Simulation summary

Crystal; Space group; Case; Theory; Remark; Result
hexagonal Cs2S; P63/mmc; keeping the Cs2Se lattice; B3LYP; -; calculated smallest direct gap 3.435 eV
tetragonal ordered Sc0.5In0.5N; P4/mmm; at 4.5 GPa; GGA-PBE; -; volume 12 Å³ per atom
tetragonal AsBa2BiCd2F2; P4mm; -0.5% (001) biaxial strain; GGA-PBE; -; calculated smallest direct gap 0.520 eV
rhombohedral C3NTi4; R-3m; -; GFN1-xTB (tight binding); -; volume 10 Å³ per atom
Ga4TeSeS2; P3m1; -; HSE06@PBE; -; calculated band gap 1.0 eV
C15 Al2Ca; -; -; TPSS; -; density of states within about 0.2 eV of the Fermi level 0.465 states/eV per atom
trigonal ordered In0.25Ga0.75Se0.5S0.5; P3m1; uniaxially strained by +2% along [11-20]; PET-OMAD-S+D3(BJ) (machine-learned potential); -; volume 23 Å³ per atom
rhombohedral ordered MgIn0.5Al1.5O4; R-3m; -; GGA-PBEsol; -; volume 10 Å³ per atom
tetragonal O3W; P4/nmm; -4.5% biaxial strain in (110), no Poisson relaxation; GGA-PBEsol; -; lowest optical phonon at the zone centre (negative if imaginary) -310.1 cm⁻¹
orthorhombic CoMnPd2; Pmmm; uniaxially strained by +1% along [001]; AM05; -; "density of states within about 0.2 eV of the Fermi level 0.881 states/eV per atom; mean Fermi velocity 2.895 10⁵ m/s; spin polarisation near the Fermi level -60.38 %; largest spin moment on one atom 3.569 μB; energy relative to the unstrained cell 1.041 meV/atom; uniaxial stress, positive in tension 2.414 GPa"
SrCa2F6; I4/mmm; -; r2SCAN+D3(BJ); -; "shear modulus (Hill average) 40.73 GPa; Young's modulus (Hill average) 105.5 GPa; elastic constant C11 135.9 GPa; elastic constant C12 68.51 GPa; elastic constant C13 50.76 GPa"
HfPtS2Te2; -; sheet, +2% uniaxial strain in its plane, at right angles to a shortest lattice vector; optB86b-vdW; -; "density of states within about 0.2 eV of the Fermi level 0.246 states/eV per atom; energy relative to the unstrained cell 1.361 meV/atom; uniaxial stress, positive in tension 0.687 N/m"
cubic AsIn4N3; P-43m; uniaxially strained by +1.5% along [111]; GFN1-xTB (tight binding); without LO-TO splitting; top optical phonon 413 cm⁻¹
rhombohedral B2HgO6Ti; R-3; +0.75% (0001) biaxial strain; GGA-PBE; -; calculated smallest direct gap 2.331 eV
NiBr2; R-3m; +1.6% biaxial strain in the (0001) plane; GGA-PBE; -; net moment 0.7 μB per atom
Zn3SeTe2; P-3m1; -; AM05; doubtful; density of states within about 0.2 eV of the Fermi level 0.358 states/eV per atom
monoclinic C2SiW; Pm; -; PW91; doubtful: it includes the strain energy of another functional's geometry; energy of formation 0.2 eV per atom
trigonal O8SnTi3; P3m1; -; PET-MAD-S 1.6 (machine-learned potential); -; volume 25 Å³ per atom
Mn2Ta Laves phase; -; -3% (10-10) biaxial strain; MACE-MPA-0 (machine-learned potential); -; "energy relative to the unstrained cell 21.72 meV/atom; mean in-plane stress, positive in tension -9.525 GPa"
orthorhombic Ca2Si; -; uniaxially strained by -2% along [010]; r²SCAN; -; lowest optical phonon at the zone centre (negative if imaginary) 94.15 cm⁻¹
cubic O6Pb2SnZr; Fm-3m; -; r²SCAN; -; energy of formation -2.2 eV per atom
TiZrSi2O8; I-4m2; -; GGA-PBEsol; -; calculated smallest direct gap 2.726 eV
W; -; -; TPSS; -; "density of states within about 0.2 eV of the Fermi level 0.459 states/eV per atom; mean Fermi velocity 7.906 10⁵ m/s"
C5Si; P3m1; -0.75% biaxial strain in the (0001) plane; GW (G0W0 from PBE); -; calculated band gap 1.9 eV
rhombohedral ordered Mg0.5Zn0.5SiO3; R3; -; DFT-LDA; -; "elastic constant C13 100.4 GPa; elastic constant C33 352.9 GPa; elastic constant C44 73.00 GPa; Poisson's ratio (Hill average) 0.286; longitudinal speed of sound in a polycrystal 8.904 km/s; transverse speed of sound in a polycrystal 4.878 km/s"
tetragonal NSiTi; I41md; +1.6% (001) biaxial strain; GGA-PBE; -; "lattice constant a 4.306 Å; lattice constant c 7.534 Å; density 4.277 g/cm³; mean distance to the nearest neighbour 1.940 Å; shortest distance from N to its first shell of neighbours 1.873 Å; longest distance from N to its first shell of neighbours 2.162 Å"
V3S4Se2; P-3m1; -; PBE+D3(BJ); doubtful; density of states within about 0.2 eV of the Fermi level 0.663 states/eV per atom
monoclinic PtS4Sn; P2/m; -; rev-vdW-DF2; -; mean electron mass 0.51 electron masses
orthorhombic Nb2O5; Pmmn; -; GGA-PBE; doubtful: it includes the strain energy of another functional's geometry; energy relative to the Cmmm structure -25.98 meV/atom
GaAlSb2; R3m; -1% biaxial strain in the (0001) plane; DFT-LDA; -; calculated smallest direct gap 0.469 eV
hexagonal GeHfO4; P63mc; -; r²SCAN; doubtful; hole mass (harmonic mean over directions) 2.954 m_e
trigonal S4SnTi; P-3m1; +1.2% (0001) biaxial strain; PBE+D3(BJ); -; lowest optical phonon at the zone centre (negative if imaginary) 35.04 cm⁻¹